Simulation summary

[DFT-PBEsol] HfTiO4 (P21212), (010) surface, 5.1 Å film: E_vac − E_VBM = 6.77 eV
[PW91] Pd3In, (100) surface slab, ~8 Å slab cut parallel to the {110} planes of the tetragonal parent structure: electron work function = 4.68 eV